Task: estimate the DFT-HSE06 result for Te_{Ge} in rutile GeO₂ (1 in 16).
Answer: lattice constant a 4.448 Å, lattice constant c 2.902 Å, mean distance from the doped site to its 6 nearest neighbours 2.087 Å and change in volume per atom 3.228 %

Task: estimate the DFT-r2SCAN result for BaPd2Ga (space group Pmmn).
Answer: lattice constant a 4.367 Å, lattice constant b 6.994 Å and lattice constant c 6.187 Å